DFT results

triclinic Bi2AuPuO8 (space group P-1, no. 2) by r2SCAN -> VB effective density of states at 300 K 7.3e+19 per cm³, energy separation to the next valence band of the same spin 0.45 eV, depth of the opposite-spin valence-band top below the VBM 0.04 eV